Relaxed structures from a DFT study of C substituting for Si at the coincidence interface of Si-terminated NiSi2(111) with N-terminated TiN(111)

They can include metastable forms and reference structures, such as a clean host or a free molecule. Learned potentials proposed many of the starting structures, and made any amorphous part.

A slab (N48Ni36Si72Ti36), relaxed in r2SCAN with the first 45 atoms held:
192
Lattice="9.52 3.2978 0 -7.616 6.5957 0 0 0 37.05" pbc="T T F"
Ti 0.306 1.656 12.431
Ti 2.287 3.661 12.417
Ti -0.454 4.377 12.404
Ti -3.348 4.911 12.533
Ti 3.202 8.759 12.548
Ti -2.504 2.222 12.554
Ti 5.094 3.204 12.62
Ti 4.212 5.913 12.556
Ti 1.45 6.527 12.563
Ti -1.447 7.036 12.591
Ti -4.405 7.54 12.559
Ti 0.417 9.352 12.62
N 1.895 2.041 13.598
N -0.888 2.814 13.59
N 1.159 4.834 13.589
N 6.697 3.858 13.659
N -1.688 5.34 13.724
N 0.177 7.631 13.656
N -2.803 8.081 13.655
N 0.099 0.089 13.759
N -3.789 3.319 13.809
N 3.753 4.257 13.755
N -4.71 5.871 13.808
N 3.059 7.093 13.819
Si -4.98 4.329 14.694
Si 1.004 1.163 14.906
Si -1.187 4.036 14.895
Si 2.369 4.491 14.895
Si 6.536 4.207 15.338
Si 0.58 7.601 15.334
Si -3.011 7.752 15.336
Ni -3.132 3.182 15.876
Ni -4.908 6.486 15.88
Ni 2.627 6.594 15.879
Ni 0.74 3.223 16.095
Ni 8.427 3.162 16.114
Ni 4.562 3.312 16.117
Ni -1.251 6.493 16.138
Si -1.142 2.089 16.631
Si 2.664 2.154 16.641
Si 0.696 5.419 16.644
Si -3.08 5.336 16.718
Si 4.481 5.473 16.72
Si -1.163 8.72 16.693
Si 2.723 8.744 16.725
N 1.997 2.124 6.501
N -0.873 2.677 6.5
N -3.728 3.228 6.519
N 6.744 3.774 6.528
N 3.901 4.327 6.516
N 1.042 4.886 6.5
N -1.819 5.434 6.512
N -4.671 5.973 6.518
N 2.944 7.082 6.52
N 0.086 7.636 6.526
N -2.762 8.175 6.526
N 1.986 9.821 6.516
Ti -1.184 1.028 7.33
Ti 3.579 2.681 7.33
Ti 0.721 3.23 7.297
Ti -2.134 3.781 7.318
Ti -4.991 4.329 7.335
Ti 5.486 4.877 7.342
Ti 2.627 5.426 7.322
Ti -0.232 5.98 7.326
Ti -3.089 6.532 7.337
Ti -5.946 7.077 7.322
Ti 1.671 8.172 7.342
Ti -1.183 8.726 7.362
N 0.393 1.575 8.838
N 2.318 3.771 8.838
N -0.546 4.34 8.835
N 5.162 3.218 8.886
N -3.403 4.88 8.879
N -6.264 5.429 8.883
N 7.049 5.429 8.867
N 4.212 5.973 8.883
N 1.367 6.542 8.866
N -1.489 7.082 8.881
N -4.348 7.61 8.865
N 0.395 9.284 8.886
Ti 1.992 2.111 9.978
Ti -0.881 2.684 9.973
Ti 3.898 4.326 10.013
Ti 1.054 4.89 9.973
Ti -1.817 5.433 9.998
Ti -4.673 5.965 10.036
Ti -7.534 6.525 10.014
Ti 5.786 6.53 10.034
Ti 2.952 7.085 10.043
Ti 6.732 3.783 10.067
Ti 0.103 7.641 10.061
Ti -2.766 8.159 10.06
N 0.719 3.228 11.178
N -2.138 3.797 11.239
N 2.64 5.419 11.249
N -5.958 7.066 11.249
N 3.586 2.629 11.268
N -4.992 4.328 11.297
N 8.29 4.347 11.269
N 5.463 4.866 11.302
N -0.192 6.013 11.259
N -3.068 6.52 11.29
N 1.669 8.198 11.301
N -1.183 8.729 11.346
Si -3.104 3.209 18.184
Si -4.948 6.486 18.189
Si 2.65 6.554 18.189
Si 0.738 3.212 18.31
Si 8.405 3.223 18.323
Si 4.515 3.267 18.324
Si -1.191 6.47 18.34
Ni -1.209 2.13 19.039
Ni 2.652 2.071 19.039
Ni 0.77 5.439 19.032
Ni -1.171 8.723 19.026
Ni -3.096 5.378 19.088
Ni 4.528 5.463 19.084
Ni 2.677 8.716 19.091
Si 0.726 1.028 19.801
Si -1.158 4.32 19.794
Si 2.644 4.304 19.783
Si 6.429 4.327 19.818
Si -3.065 7.594 19.816
Si 0.743 7.624 19.802
Si -4.98 4.323 19.866
Si -1.186 2.117 21.374
Si 2.652 2.094 21.372
Si -3.093 5.402 21.397
Si 0.746 5.409 21.359
Si 4.553 5.443 21.391
Si -1.171 8.718 21.376
Si 2.636 8.71 21.397
Ni 0.72 1.02 22.13
Ni -1.164 4.322 22.114
Ni 2.664 4.298 22.096
Ni -3.057 7.604 22.149
Ni 0.714 7.598 22.129
Ni -4.994 4.333 22.198
Ni 6.441 4.322 22.162
Si -3.064 3.225 22.928
Si 0.734 3.221 22.877
Si 4.567 3.213 22.944
Si 8.341 3.212 22.915
Si -4.995 6.546 22.948
Si 2.622 6.499 22.898
Si -1.177 6.479 22.966
Si 2.684 4.309 24.434
Si 0.65 1.058 24.546
Si -1.178 4.239 24.531
Si -5.008 4.352 24.504
Si -3.059 7.611 24.489
Si 0.693 7.568 24.465
Si 6.529 4.367 24.577
Ni 0.807 3.271 25.122
Ni 8.344 3.109 25.177
Ni 4.572 3.203 25.248
Ni -3.142 3.282 25.196
Ni 2.602 6.493 25.185
Ni -4.975 6.574 25.242
Ni -1.196 6.472 25.286
Si 2.655 8.704 25.949
Si 4.523 5.421 25.96
Si 2.647 2.142 26.063
Si -3.102 5.417 26.092
Si 0.732 5.42 26.054
Si -1.166 8.693 26.053
Ni -1.18 2.101 26.369
Si 0.665 3.194 27.327
Si -3.016 3.187 27.524
Si 8.373 3.196 27.493
Si 4.501 3.225 27.61
Si -4.959 6.521 27.611
Si 2.601 6.486 27.56
Si -1.196 6.52 27.66
Ni 4.54 5.466 28.173
Ni 2.665 8.698 28.158
Ni -1.183 8.74 28.346
Ni 2.613 2.115 28.378
Ni -3.1 5.359 28.417
Ni 0.72 5.404 28.366
Si -1.241 1.986 28.733
Si -3.086 7.617 29.084
Si 0.793 7.67 29.134
Si 2.688 4.362 29.236
Si -1.208 4.502 29.29
Si 4.495 7.571 29.308
Si 0.92 0.796 29.43
Si 6.198 4.261 29.355
Ni 0.58 3.106 29.486
Si 4.433 5.386 30.593
Si 2.599 8.581 30.586

A slab (CN48Ni36Si71Ti36), relaxed in r2SCAN with the first 45 atoms held:
192
Lattice="9.52 3.2978 0 -7.616 6.5957 0 0 0 37.05" pbc="T T F"
Ti 0.306 1.656 12.431
Ti 2.287 3.661 12.417
Ti -0.454 4.377 12.404
Ti -3.348 4.911 12.533
Ti 3.202 8.759 12.548
Ti -2.504 2.222 12.554
Ti 5.094 3.204 12.62
Ti 4.212 5.913 12.556
Ti 1.45 6.527 12.563
Ti -1.447 7.036 12.591
Ti -4.405 7.54 12.559
Ti 0.417 9.352 12.62
N 1.895 2.041 13.598
N -0.888 2.814 13.59
N 1.159 4.834 13.589
N 6.697 3.858 13.659
N -1.688 5.34 13.724
N 0.177 7.631 13.656
N -2.803 8.081 13.655
N 0.099 0.089 13.759
N -3.789 3.319 13.809
N 3.753 4.257 13.755
N -4.71 5.871 13.808
N 3.059 7.093 13.819
Si -4.98 4.329 14.694
Si 1.004 1.163 14.906
Si -1.187 4.036 14.895
Si 2.369 4.491 14.895
Si 6.536 4.207 15.338
Si 0.58 7.601 15.334
Si -3.011 7.752 15.336
Ni -3.132 3.182 15.876
Ni -4.908 6.486 15.88
Ni 2.627 6.594 15.879
Ni 0.74 3.223 16.095
Ni 8.427 3.162 16.114
Ni 4.562 3.312 16.117
Ni -1.251 6.493 16.138
Si -1.142 2.089 16.631
Si 2.664 2.154 16.641
Si 0.696 5.419 16.644
Si -3.08 5.336 16.718
Si 4.481 5.473 16.72
Si -1.163 8.72 16.693
Si 2.723 8.744 16.725
N 1.996 2.125 6.501
N -0.874 2.677 6.5
N -3.728 3.229 6.519
N 6.744 3.775 6.528
N 3.9 4.328 6.516
N 1.041 4.887 6.5
N -1.82 5.434 6.512
N -4.672 5.974 6.518
N 2.944 7.082 6.52
N 0.085 7.636 6.526
N -2.762 8.175 6.526
N 1.985 9.821 6.516
Ti -1.184 1.029 7.331
Ti 3.578 2.681 7.33
Ti 0.72 3.23 7.298
Ti -2.134 3.782 7.318
Ti -4.992 4.33 7.335
Ti 5.485 4.878 7.342
Ti 2.626 5.426 7.323
Ti -0.233 5.98 7.326
Ti -3.09 6.533 7.337
Ti -5.947 7.078 7.322
Ti 1.67 8.173 7.342
Ti -1.184 8.726 7.362
N 0.393 1.575 8.839
N 2.318 3.772 8.839
N -0.547 4.34 8.835
N 5.162 3.219 8.886
N -3.403 4.881 8.879
N -6.265 5.43 8.883
N 7.048 5.429 8.867
N 4.211 5.973 8.883
N 1.366 6.543 8.866
N -1.489 7.083 8.881
N -4.349 7.61 8.865
N 0.394 9.285 8.886
Ti 1.992 2.112 9.978
Ti -0.881 2.685 9.973
Ti 3.898 4.327 10.013
Ti 1.054 4.89 9.973
Ti -1.818 5.434 9.998
Ti -4.674 5.966 10.036
Ti -7.534 6.525 10.014
Ti 5.786 6.531 10.035
Ti 2.951 7.086 10.043
Ti 6.732 3.783 10.066
Ti 0.102 7.642 10.061
Ti -2.767 8.16 10.06
N 0.719 3.228 11.178
N -2.138 3.797 11.239
N 2.64 5.42 11.249
N -5.958 7.066 11.249
N 3.586 2.629 11.268
N -4.992 4.328 11.296
N 8.289 4.347 11.269
N 5.463 4.866 11.301
N -0.192 6.013 11.258
N -3.068 6.52 11.29
N 1.669 8.198 11.3
N -1.183 8.73 11.346
Si -3.102 3.208 18.183
Si -4.941 6.489 18.191
Si 2.652 6.559 18.192
Si 0.742 3.216 18.309
Si 8.406 3.228 18.322
Si 4.516 3.269 18.326
Si -1.187 6.471 18.339
Ni -1.204 2.135 19.036
Ni 2.653 2.073 19.046
Ni 0.773 5.442 19.034
Ni -1.169 8.724 19.026
Ni -3.086 5.373 19.091
Ni 4.531 5.465 19.087
Ni 2.681 8.727 19.09
Si 0.725 1.037 19.813
Si -1.148 4.321 19.805
Si 2.645 4.307 19.787
Si 6.435 4.33 19.812
Si -3.064 7.592 19.812
Si 0.75 7.628 19.795
Si -4.979 4.33 19.86
Si -1.178 2.124 21.374
Si 2.648 2.103 21.381
Si -3.081 5.399 21.401
Si 0.749 5.412 21.364
Si 4.555 5.45 21.395
Si -1.17 8.717 21.374
Si 2.637 8.727 21.394
Ni 0.715 1.038 22.15
Ni -1.144 4.315 22.136
Ni 2.661 4.308 22.1
Ni 6.452 4.323 22.146
Ni -3.06 7.597 22.137
Ni 0.722 7.607 22.113
Ni -4.997 4.347 22.184
Si -3.066 3.229 22.9
Si 0.751 3.227 22.933
Si 4.572 3.21 22.913
Si 8.347 3.211 22.917
Si -1.165 6.485 22.947
Si 2.627 6.511 22.894
Si -5.003 6.557 22.95
Si 2.702 4.308 24.446
Si -5.016 4.378 24.492
Si -3.058 7.597 24.483
Si 0.708 7.558 24.459
Si 0.621 1.089 24.587
Si -1.143 4.189 24.575
Si 6.571 4.381 24.565
Ni 8.344 3.075 25.188
Ni 4.606 3.191 25.187
Ni -3.166 3.303 25.15
Ni 0.87 3.284 25.21
Ni -1.18 6.458 25.247
Ni 2.62 6.504 25.179
Ni -5 6.596 25.245
Si 4.549 5.407 25.885
Si -3.108 5.428 26.018
Si 0.748 5.413 26.046
Si -1.161 8.673 26.029
Si 2.657 8.698 25.986
Ni -1.163 2.106 26.086
Si 2.685 2.165 26.073
Si 0.61 3.121 27.547
Si -2.921 3.164 27.477
Si 8.415 3.375 27.508
Si 2.655 6.51 27.545
Si 4.568 3.199 27.562
Si -4.959 6.536 27.622
Si -1.136 6.49 27.615
Ni 4.588 5.412 28.077
Ni 2.632 8.729 28.247
Ni 0.777 5.337 28.327
Ni -3.055 5.401 28.284
Ni -1.111 8.673 28.292
Ni 2.669 2.143 28.358
Ni -1.16 2.113 28.628
Si -3.025 7.606 29.023
Si 4.555 7.561 29.044
Si -1.172 4.312 29.077
Si 2.751 4.367 29.11
Si 0.81 7.46 29.078
Si 0.881 1.03 29.163
C 7.515 3.587 29.232
Si 6.235 4.833 29.49
Si 1.288 9.428 30.329
Si 4.327 5.662 30.567

A slab (N48Ni36Si72Ti36), relaxed in r2SCAN with the first 45 atoms held:
192
Lattice="9.52 3.2978 0 -7.616 6.5957 0 0 0 37.05" pbc="T T F"
Ti 0.306 1.656 12.431
Ti 2.287 3.661 12.417
Ti -0.454 4.377 12.404
Ti -3.348 4.911 12.533
Ti 3.202 8.759 12.548
Ti -2.504 2.222 12.554
Ti 5.094 3.204 12.62
Ti 4.212 5.913 12.556
Ti 1.45 6.527 12.563
Ti -1.447 7.036 12.591
Ti -4.405 7.54 12.559
Ti 0.417 9.352 12.62
N 1.895 2.041 13.598
N -0.888 2.814 13.59
N 1.159 4.834 13.589
N 6.697 3.858 13.659
N -1.688 5.34 13.724
N 0.177 7.631 13.656
N -2.803 8.081 13.655
N 0.099 0.089 13.759
N -3.789 3.319 13.809
N 3.753 4.257 13.755
N -4.71 5.871 13.808
N 3.059 7.093 13.819
Si -4.98 4.329 14.694
Si 1.004 1.163 14.906
Si -1.187 4.036 14.895
Si 2.369 4.491 14.895
Si 6.536 4.207 15.338
Si 0.58 7.601 15.334
Si -3.011 7.752 15.336
Ni -3.132 3.182 15.876
Ni -4.908 6.486 15.88
Ni 2.627 6.594 15.879
Ni 0.74 3.223 16.095
Ni 8.427 3.162 16.114
Ni 4.562 3.312 16.117
Ni -1.251 6.493 16.138
Si -1.142 2.089 16.631
Si 2.664 2.154 16.641
Si 0.696 5.419 16.644
Si -3.08 5.336 16.718
Si 4.481 5.473 16.72
Si -1.163 8.72 16.693
Si 2.723 8.744 16.725
N 1.996 2.124 6.501
N -0.874 2.677 6.5
N -3.728 3.228 6.519
N 6.744 3.774 6.528
N 3.9 4.327 6.516
N 1.041 4.886 6.5
N -1.82 5.434 6.512
N -4.672 5.974 6.518
N 2.944 7.082 6.52
N 0.085 7.636 6.527
N -2.762 8.175 6.526
N 1.986 9.821 6.516
Ti -1.184 1.028 7.331
Ti 3.578 2.681 7.33
Ti 0.72 3.23 7.298
Ti -2.134 3.782 7.318
Ti -4.992 4.329 7.335
Ti 5.485 4.878 7.342
Ti 2.626 5.426 7.323
Ti -0.233 5.98 7.326
Ti -3.09 6.533 7.337
Ti -5.947 7.077 7.322
Ti 1.67 8.173 7.343
Ti -1.183 8.726 7.362
N 0.393 1.575 8.839
N 2.318 3.772 8.839
N -0.547 4.34 8.835
N 5.162 3.218 8.886
N -3.403 4.881 8.879
N -6.265 5.429 8.883
N 7.048 5.429 8.867
N 4.211 5.973 8.883
N 1.366 6.543 8.866
N -1.489 7.082 8.881
N -4.349 7.61 8.866
N 0.394 9.285 8.886
Ti 1.992 2.112 9.978
Ti -0.881 2.685 9.974
Ti 3.898 4.326 10.013
Ti 1.054 4.89 9.973
Ti -1.818 5.434 9.998
Ti -4.673 5.966 10.036
Ti -7.534 6.525 10.014
Ti 5.786 6.53 10.035
Ti 2.951 7.085 10.043
Ti 6.732 3.783 10.066
Ti 0.102 7.641 10.062
Ti -2.767 8.159 10.06
N 0.719 3.228 11.178
N -2.138 3.797 11.239
N 2.64 5.419 11.249
N -5.958 7.066 11.249
N 3.586 2.629 11.268
N -4.992 4.328 11.297
N 8.289 4.347 11.269
N 5.463 4.866 11.301
N -0.192 6.013 11.259
N -3.068 6.52 11.29
N 1.669 8.198 11.301
N -1.183 8.73 11.346
Si -3.105 3.21 18.184
Si -4.942 6.489 18.19
Si 2.649 6.56 18.191
Si 0.738 3.214 18.309
Si 8.404 3.227 18.323
Si 4.514 3.27 18.325
Si -1.189 6.471 18.339
Ni -1.209 2.135 19.036
Ni 2.652 2.075 19.039
Ni 0.77 5.438 19.033
Ni -1.171 8.724 19.025
Ni -3.088 5.375 19.093
Ni 4.526 5.466 19.085
Ni 2.68 8.729 19.088
Si 0.725 1.04 19.809
Si -1.15 4.32 19.807
Si 2.644 4.305 19.789
Si 6.43 4.33 19.811
Si -3.066 7.595 19.812
Si 0.748 7.626 19.79
Si -4.98 4.33 19.862
Si -1.183 2.125 21.374
Si 2.65 2.107 21.377
Si -3.082 5.401 21.404
Si 0.748 5.406 21.364
Si 4.552 5.453 21.392
Si -1.172 8.717 21.374
Si 2.638 8.729 21.394
Ni 0.717 1.047 22.14
Ni -1.148 4.312 22.14
Ni 2.664 4.307 22.103
Ni 6.443 4.325 22.144
Ni -3.063 7.604 22.138
Ni 0.724 7.6 22.102
Ni -4.997 4.348 22.186
Si -3.071 3.23 22.91
Si 0.752 3.232 22.939
Si 4.57 3.213 22.934
Si 8.345 3.211 22.889
Si -1.171 6.488 22.944
Si 2.627 6.508 22.896
Si -5.005 6.562 22.951
Si 0.706 7.553 24.444
Si 2.7 4.311 24.452
Si -5.017 4.381 24.494
Si -3.067 7.61 24.485
Si 0.621 1.104 24.577
Si -1.152 4.194 24.579
Si 6.553 4.386 24.562
Ni 8.344 3.081 25.133
Ni 4.59 3.198 25.222
Ni -3.174 3.306 25.166
Ni 0.864 3.298 25.22
Ni -1.191 6.472 25.241
Ni 2.621 6.503 25.183
Ni -5.008 6.602 25.245
Si 4.549 5.411 25.93
Si -3.11 5.433 26.023
Si -1.153 8.696 26.036
Si 2.641 8.705 25.96
Ni -1.159 2.11 26.096
Si 2.669 2.166 26.103
Si 0.736 5.426 26.053
Si 8.411 3.37 27.414
Si -2.93 3.137 27.496
Si 2.656 6.478 27.53
Si 0.608 3.125 27.561
Si 4.565 3.187 27.614
Si -4.953 6.538 27.606
Si -1.15 6.491 27.605
Ni 4.589 5.387 28.137
Ni 2.67 8.691 28.199
Ni -3.05 5.392 28.292
Ni 0.756 5.383 28.333
Ni -1.102 8.679 28.311
Ni 2.62 2.122 28.395
Ni -1.192 2.075 28.65
Si -3.036 7.603 29.03
Si 4.564 7.579 29.02
Si -1.164 4.311 29.069
Si 2.707 4.372 29.131
Si 0.83 7.56 29.098
Si 0.752 0.922 29.209
Si 6.21 4.965 29.696
Si 7.768 3.34 29.831
Si 4.214 5.778 30.599
Si 2.165 8.863 30.678
